the AlRuCrHf (1 1 0) surface in F-43m (6.6 Å film) was studied in PBEsol, where its avg. NN distance r_NN equals 2.612 Å, its film thickness measured between the outermost atomic centers equals 4.440 Å and its shortest interatomic distance d_min equals 2.545 Å.
A neutral H interstitial in Sb4Se3 in R-3m (28-atom cell) was studied in r2SCAN+D3(BJ), where its maximum change in position of a host atom equals 0.792 Å.
Within GW (G0W0@r2SCAN), Y2Sc4InN7 in Imm2 is found to have a theoretical largest E_g near the Fermi energy of 1.225 eV and a theoretical ε(lowest unoccupied) − ε(highest occupied) of 1.225 eV.
Within PBEsol, a substitutional vanadium impurity at the Hf site in Hf6O in R-3 (1 in 24) is found to have a substitutional energy of 1.13 eV.
Within PBEsol, the FeMnYGe2 (1 0 0) surface in I-4m2 (3.9 Å film) is found to have an E_vac − E_F of 4.12 eV.
Within r2SCAN+D3(BJ)+SOC, the (010) surface of Ge2Si5C in Cm (9.2 Å film) is found to have an EA of 4.65 eV.
The (110) surface of CrMnAl2 in P4mm (6.1 Å film) was studied in r2SCAN, where its E_vac − E_F equals 4.62 eV.
Within HSE06, the (001) surface of WMo6 in I4/mmm (11.0 Å film) is found to have a theoretical energy gap of 0.00 eV.
the AuPt2Fe (11-20) surface in R-3m (4.1 Å film) was studied in HSE06, where its E_vac − E_F equals 4.66 eV.
Neutral V_Pd in Pd2LaBaAs2 in P-3m1 (24-atom cell, from the pure elements) was studied in PET-OMAD-S (machine-learned potential), where its formation energy equals 1.05 eV.
Within WC, WCoCaBaO6 in F-43m is found to have a net magnetic moment μ of 0.30 μB/atom.
Within r2SCAN, Nb4W2Mo3 in P-3m1 is found to have a lattice parameter a of 4.544 Å and a length of lattice vector c of 8.374 Å.
Within SevenNet-l3i5 (machine-learned potential), Ru3OsTi4Hf8 in I4/mmm is found to have a mean atomic volume of 18.3 A^3/atom.
Within TPSS, neutral Vac_V in VTe2H in R3m (28-atom cell, from the pure elements) (remark: doubtful: it includes the strain energy of another functional's geometry) is found to have a formation energy of 3.58 eV.
Within PBEsol, neutral V_O (site 1 of 4) in Cu2UP2O10 in C2/m (30-atom cell) is found to have a net μ_spin per cell of 0.000 μB and a largest local magnetic moment (spin contribution) of 0.589 μB.
Co5Fe2Si in Pbam was studied in r2SCAN+rVV10, where its N(E) within ~0.4 eV of E_F equals 0.602 states/eV per atom, its spin polarisation in the vicinity of the Fermi level equals -39.84 % and its largest local magnetic moment (spin contribution) equals 3.002 μB.